Simulation summary

[DFT-LDA] rhombohedral MgVI₄ (space group R3̄m): net moment = 0.50 μB/atom
[r2SCAN meta-GGA] NaIrF6 (space group R-3), +3% uniaxial strain along [1-100]: net moment = 0.25 μB/atom
[BLYP] rhombohedral LaAuCo₂ (space group R3m): net moment = 0.64 μB/atom
[r2SCAN+rVV10] tetragonal CaFe₂Al₃ (space group P4/mmm), keeping the CaRu₂Al₃ lattice: net moment = 0.76 μB/atom
[AM05] tetragonal Sc₂MnNiAu₈ (space group I4/mmm): net moment = 0.32 μB/atom
[r2SCAN+D3(BJ)-ATM] trigonal CaMgVI₆ (space group P312): net moment = 0.33 μB/atom
[HSE06 hybrid DFT] cubic MnFe₃ (space group Pm3̄m): net moment = 3.27 μB/atom
[optB86b-vdW] K2MnH5 (space group P4/mmm) (remark: not the ground state): net moment = 0.00 μB/atom
[r2SCAN meta-GGA] B2 TiCo (space group Pm3̄m): net moment = 0.45 μB/atom
[DFT-LDA] rhombohedral NiYScSiO₆ (space group R3): net moment = 0.20 μB/atom
[MGGAC] CuBi2F8 (space group C2/m): net moment = 0.09 μB/atom
[DFT (PBEsol)] hexagonal Fe₃GaZn₂ (space group P6/mmm), keeping the Fe₃GaSn₂ lattice: net moment = 0.00 μB/atom